[DFT-LDA] Hf₂WGa₂ (P4/mbm, #127), (1 0 0) face, 13.8 Å film (remark: doubtful: it includes the strain energy of another functional's geometry): surface energy per unit area = 2.79 J/m^2
[hybrid DFT (HSE06)] Cd₂SnO₄ (cadmium stannate) (C2/m, #12), (1 0 0) face, 10.0 Å film: surface energy per unit area = 0.59 J/m^2
[DFT (r2SCAN)] RbTl₂F₇ (Cmmm, #65), (1 0 0) face, 10.3 Å film: surface energy per unit area = 0.34 J/m^2
[hybrid DFT (HSE06)] MgCdS2 (Pmmn), (010) surface, 13.2 Å film: surface energy per unit area = 0.37 J/m^2
[DFT-LDA] InGaN₂ (Pmc2₁, #26), (1 0 0) face, 8.3 Å film (remark: doubtful: it includes the strain energy of another functional's geometry): surface energy per unit area = 1.76 J/m^2
[SevenNet-l3i5 (machine-learned potential)] Pt2Ag3 (I4/mmm), (101) surface, 8.3 Å film: surface energy per unit area = 1.28 J/m^2
[DFT (r2SCAN)] LaRuFeP₂ (I4̄m2, #119), (1 0 0) face, 9.8 Å film: surface energy per unit area = 1.75 J/m^2
[DFT (PBEsol)] TlNiGaF₆ (P312, #149), (112̄0) face, 7.8 Å film: surface energy per unit area = 0.46 J/m^2